Computed values

formula, space group, case, functional, work function φ [eV]
Ru4Ir4Ni (110), #139, thickness t = 11.3 Å, r2SCAN+rVV10, 5.40
Mg4Ga2N, I41/amd, "(110) surface, 6.0 Å film", r²SCAN, 3.46